Calculated properties

compound & system & method & remark & result \\
\hline
cubic In$_2$O$_3$ & F-vacancy pair (F$_{O}$–v$_{O}$), charge +1, atom: F with 4 In at 2.21 to 2.52 Å and 5 O at 2.72 to 2.84 Å, part of the defect & r2SCAN ΔSCF & such values missed their lab check, which had only other elements & F 1s core-level shift with respect to F_O in the +1 charge state -0.29 eV; initial-state term of ΔE$_B$(F 1s) (reference: F on the O site, defect charge +1) -0.19 eV; final-state contribution to the F 1s core-level shift relative to F on the O site in charge state +1 -0.10 eV \\
bare Mo(110) & F atom (in F5W; bonded to W, and to Mo of the surface; one of 4 alike) of the adsorbed product of the step WF6 → WF5* + F*, coverage 0.89 per nm² & PBEsol ΔSCF on r2SCAN+rVV10 geometries & not checked against measurements; the product may have lower forms & F 1s binding energy shift relative to F bonded to W in gas-phase WF$_6$ (work function of the adsorbate-free surface added) -3.85 eV \\
amorphous SiO$_2$ with 4.1 OH groups/nm² & F atom (in FXe; bonded to Xe) of reacted XeF2 (split into FXe (on O) and F (on Si)), adsorbed at an areal density of 0.69/nm² & HSE06 ΔSCF on r2SCAN+rVV10 geometries & not checked against measurements; one small patch, and a learned potential made the glass; the surface is metastable, as it has a lower form; other products may be lower; less sure, as electrons probably drifted into a level that the hole pulls down & chemical shift ΔE$_b$ of the fluorine 1s binding energy relative to fluorine bonded to xenon in XeF$_2$ vapour -1.28 eV \\
($\bar{1}$11)-oriented monoclinic HfO$_2$ after surface hydroxylation (2.3 × 10¹⁴ terminal and 2.3 × 10¹⁴ bridging OH groups/cm²) & F atom (in F5W; bonded to W, and to Hf of the surface; F-W 2.11 Å, F-surface Hf 2.09 Å) of the adsorbed product of the step O-H* + WF6 → O-WF5* + HF, adsorbed at an areal density of 0.76/nm² & r2SCAN ΔSCF on r2SCAN+rVV10 geometries & not checked against measurements; the product may have lower forms & chemical shift ΔE$_b$ of the fluorine 1s binding energy relative to fluorine bonded to tungsten in WF$_6$ vapour -3.10 eV; initial-state term of ΔE$_B$(F 1s) relative to F attached to W in WF$_6$ gas -1.83 eV; F 1s final-state shift (screening part only) vs. W-bonded F in WF$_6$(g) -1.27 eV \\
clean α-Al$_2$O$_3$(0001) & F atom (bonded to Al of the surface; 2.3 Å above the adsorbate-free surface's top heavy atom) of reacted WF6 (split into F4W (on Al and O) and 2 × F (on Al)), adsorbed at an areal density of 0.73/nm² & PBEsol ΔSCF on r2SCAN+rVV10 geometries & not checked against measurements; other products may be lower & chemical shift ΔE$_b$ of the fluorine 1s binding energy relative to fluorine bonded to tungsten in WF$_6$ vapour -3.94 eV \\
bare amorphous InGaZnO4 & F atom (bonded to W, and to Zn of the surface) of intact adsorbed WF6, coverage 0.86 per nm² & PBEsol ΔSCF on r2SCAN+rVV10 geometries & not checked against measurements; one small patch, and a learned potential made the glass; partly dissociated, with a bond stretched by over 18%; a bond of the surface opens & chemical shift ΔE$_b$ of the fluorine 1s binding energy relative to fluorine bonded to tungsten in WF$_6$ vapour -2.17 eV \\
clean Cu(111) surface & F atom (bonded to Mo, and to Cu of the surface; one of 3 alike) of intact adsorbed MoF6, adsorbed at an areal density of 1.14/nm² & PBEsol ΔSCF on r2SCAN+rVV10 geometries & not checked against measurements & F 1s binding energy shift relative to F bonded to Mo in gas-phase MoF$_6$ (work function of the adsorbate-free surface added) -4.28 eV \\
Si(100)(2×1) with 0.5 ML OH and 0.5 ML H paired on each dimer, with OH confined to one side of the row & F atom (in CHF2; bonded to C; one of 2 alike) of reacted CF2 (turned into CHF2 (with H from the slab, on O)), adsorbed at an areal density of 0.85/nm² & r2SCAN ΔSCF on r2SCAN+rVV10 geometries & not checked against measurements; other products may be lower & chemical shift ΔE$_b$ of the fluorine 1s binding energy relative to fluorine bonded to carbon in CF$_2$ vapour -4.09 eV; initial-state term of ΔE$_B$(F 1s) relative to F attached to C in CF$_2$ gas -2.19 eV; F 1s final-state shift (screening part only) vs. C-bonded F in CF$_2$(g) -1.90 eV \\